DFT results

In₆TeSeF₁₄ (space group Cm) by LDA (remark: doubtful: it includes the strain energy of another functional's geometry) => energy of mixing from In3SeF7 and In3TeF7 in the P3m1 structure 1.160 meV/atom